- Si3B22C4 [Cm], (11-1) surface: r2SCAN meta-GGA (remark: may be polar) surface energy 2.59 J/m²
- BiMoO4 [P21/c]: r2SCAN+rVV10 net magnetic moment 0.00 μB per atom
- Fe₂IrBe [#74]: revTPSS largest atomic moment 2.39 μB, magnetisation 1.26 T, size of the spin polarisation at Fermi level 20 %, lead of parallel spins over the best other order 23 meV per magnetic atom
- BaLa₅Ga₃ [#1]: r2SCAN meta-GGA (remark: the magnetic order is undecided) net magnetic moment 0.14 μB per atom
- LaScCo2C2 [P-4m2], (100) surface, no spin: DFT (PBEsol) work function 2.24 eV
- MnInO(AsO4) [P-1]: r2SCAN+U+rVV10 computed least direct gap 0.79 eV
- Th₆Ir₂O₈H₉ [#83]: derived from the RPA on the volume (on r2SCAN's orbitals) density by the RPA 10.94 g/cm³
- ZnMo₆N₆ [#225], along: 1 0 0: r2SCAN meta-GGA ideal tensile strength along a cube axis 35.3 GPa, tensile strain at the peak stress 16 %